When TaWO4 (P-421m) (+3% uniaxial strain along [100]) is calculated with PET-OMat-S (machine-learned potential), the V/N is 12.6 Å³/atom.